With N12, we obtain for copper(II) tantalate in #44 (remark: doubtful: it includes the strain energy of another functional's geometry) an E$_{form}$ of -2.22 eV per atom.

With HSE, we obtain for Cs2SrSn2Se4 in C2/m an E$_{form}$ of -1.18 eV per atom.

Calculations on NbMoS$_{2}$Se$_{2}$ in #8 with rev-vdW-DF2 (remark: doubtful: it includes the strain energy of another functional's geometry) yield an E$_{form}$ of -0.94 eV per atom.

Calculations on Cd$_{2}$AlIn$_{3}$O$_{8}$ in #166 with SCAN+rVV10 yield an E$_{form}$ of -1.98 eV per atom.

Calculations on WRu$_{2}$Ga in #123 with r²SCAN yield an E$_{form}$ of -0.21 eV per atom.

With HSE, we obtain for Zr$_{2}$TaTiO$_{8}$ in #21 an E$_{form}$ of -3.35 eV per atom.

Calculations on Y$_{2}$Lu$_{2}$S$_{3}$O$_{4}$ in #38 with GGA-PBEsol yield an E$_{form}$ of -2.95 eV per atom.

Calculations on VHf$_{2}$Se$_{4}$S$_{2}$ in #12 with PET-OMat-S (machine-learned potential) (remark: doubtful: it includes the strain energy of another functional's geometry) yield an E$_{form}$ of -1.14 eV per atom.

With r²SCAN, we obtain for Sc$_{6}$HfZrO$_{2}$ in #8 an E$_{form}$ of -1.27 eV per atom.

Calculations on ordered Ga$_{0.4}$Al$_{0.6}$Sb in #8 with MS2 (remark: doubtful: it includes the strain energy of another functional's geometry) yield an E$_{form}$ of -0.18 eV per atom.

With mBEEF, we obtain for Hf3Pd2NiGaAl2 in Amm2 (remark: doubtful: it includes the strain energy of another functional's geometry) an E$_{form}$ of -0.80 eV per atom.

With mBEEF, we obtain for NbRh3 in Pm-3m (remark: doubtful: it includes the strain energy of another functional's geometry) an E$_{form}$ of -0.61 eV per atom.

Calculations on MnFeCo$_{6}$Ga$_{4}$ in #139 with PET-OMat-S (machine-learned potential) yield an E$_{form}$ of -0.21 eV per atom.

Calculations on LaTl$_{5}$S$_{4}$ in #12 with HSE yield an E$_{form}$ of -0.89 eV per atom.

With vdW-DF3-opt2, we obtain for Cd2Hg2MgZn5Se10 in Pm (remark: doubtful: it includes the strain energy of another functional's geometry) an E$_{form}$ of -0.62 eV per atom.

With vdW-DF2, we obtain for MgLaCuAsP in #8 (remark: doubtful: it includes the strain energy of another functional's geometry) an E$_{form}$ of -0.90 eV per atom.